When orthorhombic HgIBr (mercury(II) bromide iodide) (Pmc2_1) is calculated with r2SCAN+rVV10, the heat of formation is -0.43 eV per atom.
When monoclinic Cl9Fe2K3 (Cm) is calculated with r2SCAN+U+rVV10, the heat of formation is -1.60 eV per atom.